LaF3 (0001), reaction La(C2H5)2* + F* → La vacancy + LaF(C2H5)2(g) at a top La atom (originally bonded to 9 F), 1.33 nm² surface cell by rev-vdW-DF2//r2SCAN+rVV10 (remark: not checked against measurements; a state may be metastable) -> energy cost of releasing the etch product from the surface into the gas phase 4.86 eV
zinc blende Si0.5Ge0.5 [F-43m, #216], diffusion of interstitial zinc, an ordered alloy, path: the lowest for long-range travel, charge 0 by r²SCAN (remark: not checked against measurements) -> ΔP_min, lowest principal value of the transition-state elastic dipole tensor less the orientational average of the ground-state one (P > 0 for expansion) -8.3 eV, intermediate principal value of the saddle-point elastic dipole tensor relative to the orientation-averaged ground state (positive = expansive) 6.1 eV, largest principal value of the saddle-point elastic dipole tensor relative to the orientationally averaged ground-state dipole tensor (positive for lattice expansion) 6.1 eV
third transition state in the aqueous cleavage of the Si-Cl bond of SiCl3-Cl by water (helped by HF), 3 further explicit waters, etchant at 1 mol/L, associative path; at this point: Si-F breaks and 2 H transfers by B3LYP-D4/C-PCM -> Si-Cl bond distance (bond to the leaving group) 2.179 Å, imaginary frequency magnitude 130 cm⁻¹
bare RuAl(110), O atom (bonded to H and C, and to Al of the surface; donating an H bond to O) of intact adsorbed acetylacetone (enol), coverage 1.00 per nm² by PBEsol ΔSCF on r2SCAN+rVV10 geometries (remark: its lab check passed, but had no case like this) -> EB(O 1s) (EF = 0, calibrated to one experimental line) 532.60 eV
CH2CCHCCH2 adsorbed on Al-terminated θ-CuAl2(001) by optB88-vdW//rev-vdW-DF2 (remark: the same calculation in rev-vdW-DF2 missed its lab check) -> E_f (vs. CH4(g), H2(g)) 4.96 eV
prereaction complex for gas-phase formation of MoO(OSi(OSiH3)3)Cl3 and CH3Cl from MoOCl4 and Si(OCH3)(OSiH3)3, singlet; second reactant: a molecular model of a methoxy group; surface modeled: silica by r2SCAN-D4//ωB97X-D3(BJ) (remark: not checked against measurements) -> enthalpy relative to the separated reactants at 298 K -52.3 kJ mol⁻¹
perovskite NaTaO3, (001) film at -3% biaxial strain, space group Pna21, pseudocubic axes a ≤ b by GGA-PBEsol (remark: the same calculation in PBEsol on the r2SCAN+rVV10 structure missed its lab check) -> optical dielectric constant along the a axis 5.21, bb component of the electronic dielectric tensor 5.21, optical dielectric constant along the c axis 5.08
the gas-phase dissociation W(O)Me2 → W(O)Me + CH3 by CCSD(T)//ωB97X-D3(BJ) (remark: not checked against measurements; a ground state's spin is unsure) -> D_0 3.21 eV
the gas-phase dissociative ionization e⁻ + SnH3(OMe) → SnH2(OMe)⁺ + H + 2 e⁻ by CCSD(T)//ωB97X-D3(BJ) (remark: not checked against measurements) -> 0 K thermochemical limit for the reaction 10.45 eV
hydroxylated α-cristobalite SiO2(101) (single silanols, 4.9 OH/nm²), band of the bend of OH bonded to Si (the lower in wavenumber of 2 such; one mode per cell) at the reacting site after the step O-SiH3* + H2O → O-SiH2(OH)* + H2 (earlier: SiH3(NiPr2) binds at O-H and loses NiPr2 as HNiPr2), cell area 1.6 nm² by GGA-PBEsol (remark: not checked against measurements; the product may have lower forms) -> infrared intensity I⊥ (per cell, field perpendicular to the surface plane) 14 km/mol
diamond (C), point defect N(C), at the chemical-potential limit giving the lowest formation energy, Δμ(N) = -1.03 eV, Δμ(C) = 0.12 eV (elemental references) by r2SCAN with HSE06 band edges (remark: not checked against measurements) -> ΔEf(q = +1) with the Fermi energy at the VBM 1.53 eV, ΔEf(q = 0) with the Fermi energy at the VBM 4.91 eV, ΔEf(q = -1) with the Fermi energy at the VBM 9.51 eV, formation energy for EF in the middle of the band gap 4.18 eV
OsAl [Pm-3m, #221], point defect Os(i), most stable open-site configuration found, dumbbells excluded by RPBE + dilute-defect thermodynamics with r2SCAN vibrations (remark: not checked against measurements; uses lower magnetic states in which it wasn't relaxed) -> log10 of the equilibrium defect concentration per lattice site at 400 °C in the stoichiometric crystal -39.3, log10 of the equilibrium defect concentration per lattice site at 400 °C with 0.2 at.% excess Al -41.3, log10 of the equilibrium defect concentration per lattice site at 400 °C with 0.2 at.% excess Os -37.4
sinoite (Si2N2O), point defect Fe(Si), charge 0, spin 2, about C1 symmetry, nucleus: Fe with 1 O at 1.77 Å and 3 N at 1.81 to 1.88 Å, part of the defect and with the most spin by HSE06 -> Voronoi spin population of the atom 3.564 electrons, PAW-sphere s spin population of the atom 0.016 electrons, p-orbital spin population in the atom's PAW sphere 0.078 electrons, d-projected spin magnetization within the atom's PAW sphere 3.410 electrons
Al substituting for Co at the coincidence interface of Si-terminated CoSi2(111) with Ru(0001), one solute per 0.86 nm² of interface, lattice-matched at 7:13 surface cells with a 5.2° twist, mismatch strain of 2% and 2% taken up by Ru by RPBE (remark: the same calculation in r2SCAN missed its lab check; an idealized interface, with no sites tried inside the Ru; the conductor would break within itself first) -> effect of solute on work of separation, per solute atom, Rice-Wang (positive = cohesion-enhancing, negative = embrittling), Ru-side fracture surface carrying the solute 0.62 eV
isolated neutral Cu–Hf diatomic system, lowest-lying state found, measured from the free-atom dissociation limit by scalar-relativistic r2SCAN (remark: not checked against measurements) -> interaction energy at a separation of 0.35 Å 7437.0 eV, interaction energy at a separation of 0.4 Å 4997.5 eV, interaction energy at a separation of 0.45 Å 3476.2 eV, interaction energy at a separation of 0.5 Å 2486.0 eV, interaction energy at a separation of 0.6 Å 1328.7 eV, interaction energy at a separation of 0.7 Å 719.2 eV
amorphous Ta2Si, melt-quenched, atoms at rest by r2SCAN + Kubo-Greenwood on PBEsol geometries (remark: this method missed its lab check on glasses; a learned potential made the glass) -> residual electrical resistivity 184 μΩ cm
F_O in amorphous Ga-Zn oxide (Ga:Zn = 5:1), on a threefold-coordinated O site with Ga neighbors at 1.79, 1.88 and 1.91 Å in the pristine host by DD-PBE0 (remark: a learned potential made the glass; not checked against measurements; one site in one model) -> reaction energy for filling the oxygen vacancy with ½F2 (charge state 0 → +1, Fermi level at the CBM, negative if favorable) -1.71 eV
gas-phase reaction GeMe3(OH) → GeMe3 + OH by a collision-limit estimate on ωB97M-V//PBE0-D3(BJ) (remark: not checked against measurements) -> log10 k∞ (s⁻¹), upper bound, 200 °C -31.2, log10 k∞ (s⁻¹), upper bound, 300 °C -22.7, log10 k∞ (s⁻¹), upper bound, 400 °C -16.8
[SiO(H2SiO4)(OH)2]²⁻(aq), tetrahedral, singlet, ligand bound by 1 O, protonated at O ×2; ligand, in any protonation state: silicate by B3LYP-D4/C-PCM with 12 explicit outer waters -> mean silicon–ligand oxygen bond length 1.639 Å, ⟨r(Si–O_oxo)⟩ 1.588 Å, average silicon–hydroxide bond distance 1.663 Å, number of hydrogen bonds accepted from the solute by outer-shell water molecules 4, number of H-bonds accepted by the solute from the outer waters 9
aqueous cleavage of the Si-B bond of Si(OH)3-BH3⁻ (a cluster model of boron-doped silicon) by water, +3 explicit H2O, pure H2O, direct, no adduct by DLPNO-CCSD(T)/CBS//B3LYP-D4 plus ωB97M-V/SMD solvation (remark: this method missed its lab check; the change with temperature is unreliable) -> decadic logarithm of the Eyring–Polanyi rate per bond in s⁻¹ at 80 °C in neat water -10.7, decadic logarithm of the Eyring–Polanyi rate per bond in s⁻¹ at 160 °C in neat water -8.1
Al_Hf–V_O complex at the 180° (100) domain wall in orthorhombic Pca2_1 Hf0.5Zr0.5O2, tetragonal pattern flipped across the wall, polar layers lined up, alternating cation planes stacked along c, complex in the +1 charge state occupying (0, 0, 0) and (-0.25, -0.25, 0.25) of the nonpolar parent structure, 3-coordinated oxygen site, one complex every 51 Å² of wall by r2SCAN on r2SCAN+rVV10 geometries (remark: not checked against measurements; uncorrected for its images' field, which can attract the wall) -> unsigned energy difference of the defect between the two domains 0.020 eV
Si(100)-(2×1), with one Cl on each dimer atom, after replacing 3.4 Cl per nm² by F, removal of one surface atom as SiF4(g), 1.18 nm² cell by RPBE//r2SCAN+rVV10 (remark: not checked against measurements; an upper bound) -> E_removal (easiest site found, any ligands from the surface) 4.09 eV
RhHF5* + H* → RhF5* + H2* step on the (111) surface of Rh by harmonic transition-state theory on optB88-vdW//rev-vdW-DF2 (remark: the same calculation in rev-vdW-DF2 missed its lab check on barriers; only an estimate, as no saddle converged) -> log10 of the forward rate coefficient in s⁻¹ per surface site at 200 °C, for unit coverages of the reactants 7.1, log10 of the forward rate coefficient in s⁻¹ per surface site at 300 °C, for unit coverages of the reactants 8.2, log10 of the forward rate coefficient in s⁻¹ per surface site at 400 °C, for unit coverages of the reactants 8.9, log₁₀(k_−1/s⁻¹), reverse step, per site with θ = 1 for each reacting adsorbate, T = 300 °C 3.9
the reaction CHCHCHCO* → CCHCHCO* + H* on Ru(0001) by RPBE//rev-vdW-DF2 (remark: not checked against measurements) -> reaction energy relative to isolated adsorbed species, without coadsorbate interactions -0.34 eV